Calculated properties

Q: What does PBEsol ΔSCF on r2SCAN+rVV10 geometries give for a surface Zn atom (bonded to 3 O, and to O of the adsorbate; level with the adsorbate-free surface's top heavy atom) beside the adsorbed product of the step AlMe2(OiPr) → AlMe(OiPr)* + Me* on clean wurtzite ZnO(10$\bar{1}$0) (coverage 0.75 per nm²) (remark: its lab check passed, but had no case like this; its calibration, in a metal, may not carry over; the product may have lower forms)?
A: The core-level Zn 2p3/2 binding energy (from the vacuum level of the adsorbate-free surface, calibrated to one measured line) is 1026.18 eV.